Simulation summary

When the reaction Si3H8(g) → Si2H5* + SiH3* (dissociative adsorption) at two top atoms that face each other across a trough (bare Si and bare Si) on otherwise hydrogen-covered silicon (110) surface (surface cell area 1.25 nm²) is calculated with r2SCAN+rVV10 (remark: not checked against measurements), the E_ads of the unreacted molecule (negative = bound) is -0.35 eV and the reaction energy from separated reactants to product is -2.51 eV.

We ran RPBE//rev-vdW-DF2 on HCl adsorbed on Si-terminated PtSi(011) (axes b < a < c) carrying 10.1 preadsorbed Si per nm² (1.58 nm² surface supercell) (remark: the same calculation in rev-vdW-DF2 missed its lab check on clean surfaces) and found that its surface binding energy of the adsorbate, Eb (negative if bound) is 0.00 eV and its change in adsorption energy relative to the clean surface (positive = weaker binding) is -0.06 eV.

When Sr/Ta co-substituted Pca2₁ HfO2 (Sr on 6.25% of cation sites, Ta on 12.5% of cation sites) (unstressed, a single quasi-random Hf26Ta4Sr2O64 supercell, uniform P reversal in which polar and spacer layers trade places) is calculated with r2SCAN+rVV10, the mean anion shift relative to the cation sublattice is 0.539 Å and the effective charge of an anion over its travel is -1.97 e.

When the (Mg_C–Si_C) defect complex in carbon (No. 227) (most stable configuration of each charge state) is calculated with HSE06, the lowest principal value of the defect elastic dipole, q = -1, Fermi energy at the valence-band maximum (expansion positive) is 34.2 eV, the middle of the three eigenvalues of the elastic dipole P, charge state q = -1, Fermi level pinned at the VBM, P > 0 for expansion is 54.5 eV and the largest principal value of the elastic dipole tensor in charge state -1 with the Fermi level at the VBM (positive for lattice expansion) is 57.1 eV.

When the reaction Ge-H* + Ti(OiPr)4 → Ge-OiPr* + TiH(OiPr)3 (ligand's swap with surface hydrogen) on H-passivated Ge(100)-(2×1), each dimer atom bonded to one H (surface cell area 1.28 nm²) is calculated with HSE06-D3(BJ)//r2SCAN+rVV10 (remark: not checked against measurements), the energetic span of the reaction path, desorption included (largest rise from any state to a later one) is 2.23 eV.

When gaseous Y(iPr)Cl2 (name: dichloro(isopropyl)yttrium) is calculated with ωB97X-D3(BJ), the zero-point energy correction is 2.550 eV.

We ran DD-PBE0 on HSE06 geometries on the (Ga_Al–Mg_Al) defect complex in α-alumina (charge +1, spin 1, about C1 symmetry, nucleus: O with 4 Al at 1.88 to 2.05 Å, 7.2 Å from the atom with the most spin) (remark: the sign means little, as η is near 1) and found that its ¹⁷O NQCC is -1.06 MHz.

We ran r2SCAN+rVV10 on a shorted MIM capacitor with a wurtzite AlN(0001) dielectric and Al(111) electrodes (8 cation planes thick, fcc Al strained to fit the film, abrupt single-domain model, polarized from bottom to top, with one N vacancy in the layer of cation plane 3 from the bottom, one per 58 Å², neutral cell) (remark: not checked against measurements; an electrode reconstructed) and found that its distance from the vacancy to the nearest Al atom after relaxation is 1.86 Å.

When a Si dangling bond (backed by two Si and one Ge) with N in place of the Si near the interface of SiO2 on Si0.5Ge0.5(001) strained to Si (0.8 Å into the Si0.5Ge0.5 from interface 2) is calculated with TASK (remark: one site in one model; the same calculation in HSE06 missed its lab check), the Fermi level position above the Si0.5Ge0.5 VBM where the stable charge state changes between -1 and -2 is 0.67 eV.

We ran rev-vdW-DF2 on iridium incorporated at one Si lattice site 3.0 Å beneath the NiSi2(111) surface (Si-terminated) (remark: this method missed its lab check on pure metals) and found that its E_sub (Ir replacing Si, solid Ir and Si as references) is 0.25 eV and its energy of segregation from the corresponding site 4.6 Å deep to this site (negative if favorable) is 0.34 eV.

We ran PBEsol on random vacancies on the Si sublattice of dinickel silicide (No. 62) (defect site fraction 12.0/100 overall, 36% on Si sites, spin-polarized with FM initial guess) (remark: the lattice partly rebuilt itself on relaxing; not fully relaxed) and found that its RMS atomic displacement from lattice sites is 0.38 Å and its largest principal strain against the perfect crystal at equal volume, in any cell, uncertain by up to 2 points is 2.9 %.

When an O atom (bonded to 2 In and 1 Ga; 2.77 Å from the defect) at an O vacancy (charge +2; the missing O was bonded to 1 In and 2 Ga; nearest metals Ga at 1.7 Å, In at 2.3 Å, Ga at 2.9 Å, Ga at 3.0 Å and In at 3.5 Å) in amorphous In-Ga-Zn oxide (In:Ga:Zn = 3:2:1) is calculated with HSE06 on r2SCAN geometries (remark: such values missed their lab check; a learned potential made the glass; the sign means little, as η is near 1), the ¹⁷O NMR quadrupolar coupling parameter C_Q is -3.15 MHz.

We ran ωB97M-V//ωB97X-D3(BJ) on the gas-phase abstraction Cu(N,N'-diisopropylacetamidinate) + O → Cu(CH3CH(CH2)NC(CH3)NCH(CH3)CH3) + OH (iPr-amd: N,N'-diisopropylacetamidinate) and found that its Eckart tunnelling factor κ at 100 °C for the highest TS is 1, its Eckart tunnelling factor κ at 200 °C for the highest TS is 1, its Eckart tunnelling factor κ at 300 °C for the highest TS is 1 and its Eckart tunnelling factor κ at 400 °C for the highest TS is 1.

When a Ga atom (bonded to 5 O; 3.61 Å from the defect) at an O vacancy holding one H (charge -1; as H on metal; the missing O was bonded to 2 Ga and 2 Zn; nearest metals Zn at 1.6 Å, Ga at 1.8 Å, Ga at 2.1 Å, Zn at 2.2 Å and Ga at 3.2 Å) in amorphous Ga-Zn oxide (Ga:Zn = 5:1) is calculated with LAK on r2SCAN geometries (remark: such values missed their lab check; a learned potential made the glass; metals trap two of the electrons), the C_Q (e²qQ/h) of ⁷¹Ga is 20.4 MHz.

We ran rev-vdW-DF2 on r2SCAN+rVV10 geometries on one Ar atom in amorphous phase of Zr2Al2O7 (at one cell's bottleneck, in a ring of 1 Al, 4 Zr and 5 O atoms, centred 1.73 Å from the nearest atom of the undisturbed glass, closest contact Ar to O 2.38 Å) (remark: not checked against measurements; a learned potential made the glass; bonds of the glass change; a lower path may be missing) and found that its Ea for permeation (highest transition state on the easiest route through the glass vs. the free gas) is 5.31 eV and its energy barrier for diffusion along the easiest path through the glass (highest point minus lowest-energy site) is 3.87 eV.

We ran DD-r2SCAN on the (Ca_Hf–Nb_Hf) defect complex in baddeleyite-type hafnium oxide (most stable configuration of each charge state) (remark: the pair may not be bound; the supercell may bias an open shell's anisotropy; not checked against measurements) and found that its lowest principal value of the defect elastic dipole, q = -3, Fermi energy at the valence-band maximum (expansion positive) is 11.1 eV, its middle of the three eigenvalues of the elastic dipole P, charge state q = -3, Fermi level pinned at the VBM, P > 0 for expansion is 13.4 eV and its largest principal value of the elastic dipole tensor in charge state -3 with the Fermi level at the VBM (positive for lattice expansion) is 26.2 eV.

When a surface In atom (bonded to 3 As, and to Cl of the adsorbate; 0.3 Å below the adsorbate-free surface's top heavy atom) beside the adsorbed product of the step TiCl4 → TiCl3* + Cl* on bare (110) face of InAs (adsorbed at a surface density of 0.64 × 10¹⁴ per cm²) is calculated with HSE06 ΔSCF on r2SCAN+rVV10 geometries (remark: its lab check passed, but had no case like this; the product may have lower forms), the EB(In 3d5/2) − EB(substrate In 3d5/2) is 0.12 eV.

We ran r²SCAN on a freestanding 0.22-nm-thick (110)-oriented thin film of Ru2Al3 (No. 139) (conduction along [1-10] at 300 K, thickness of 1 atomic plane) (remark: not checked against measurements; magnetic here, unlike the bulk, perhaps spuriously) and found that its Sharvin conductance per unit width is 4.14 G₀/nm, its ballistic Landauer conductance per cross-sectional area G/A is 1.48 ×10¹⁵ S/m², its Sharvin conductance per unit area relative to the bulk value is 2.87, its (σ/τ)/(σ/τ)_bulk at equal constant τ is 3.50 and its ballistic conductance fraction max(G↑, G↓)/(G↑ + G↓) is 50 %.

When a free-standing (101) film of 6 cation layers cut from anatase (I41/amd) TiO2 (2×1 cell, bare, doped with 1 Be for Ti and 1 O vacancy per 39 Å² cell, dopants in the second cation layer) is calculated with r2SCAN+rVV10 (remark: this method missed its lab check), the E_seg of Be from mid-film, negative = favorable is -0.196 eV per Be.

We ran HSE06-D3(BJ)//r2SCAN+rVV10 on the reaction Zn(OH)2* → Zn vacancy + Zn(OH)2(g) at a top Zn atom (originally bonded to 4 Cl) on (100) face of ZnCl2 in the δ phase (surface unit cell of 1.82 nm²) (remark: not checked against measurements; a state may be metastable) and found that its energy change on desorption of the etch product is 3.63 eV.

We ran r2SCAN+rVV10 on polar orthorhombic (Pca21) HfO2 with La on 12.5% of the cation sites and Mo on 6.25% of the cation sites (stress-free, one quasi-random Hf26La4Mo2O64 cell, single domain, axis 1 the long one and 3 along the polarization as counted from fluorite) (remark: not checked against measurements) and found that its film piezoelectric modulus d33,f under substrate clamping, along c is -5.43 pm/V.

When interstitial H next to interstitial H in alpha-quartz GeO2 (P3121) (charge 0, atom: O with 2 Ge at 1.74 to 1.75 Å, 2.2 Å from the defect) is calculated with HSE06 ΔSCF on r2SCAN geometries (remark: such values missed their lab check), the ΔBE(O 1s) vs. defect-free bulk is -0.13 eV.

We ran DD-RSH-CAM on Sc_Bi in BiSbTe3 (No. 10) (atomically ordered alloy) and found that its nearest-neighbour Sc–Te distance, charge state 0 is 2.94 Å and its Δr(Sc) from the lattice site, q = 0 is 0.24 Å.

When N penetration into Mo(100) (10.1 at./nm² of adsorbed N (8 per simulation cell), weakest-bound atom migrating from the shallower (≤ 2.15 Å) to the deeper (2.15–4.3 Å) subsurface region, most stable site in each, others as surface spectators) is calculated with BEEF-vdW on rescaled rev-vdW-DF2 geometries (remark: not checked against measurements), the effective barrier for the overall process, ZPE not included is 1.81 eV.